Ca$_{2}$IP (space group R$\bar{3}$m, no. 166) / r2SCAN+rVV10 / bulk modulus B: 38 GPa
zirconium titanate (space group C2/m, no. 12) / HSE06 hybrid DFT / volume: 13.2 Å^3/atom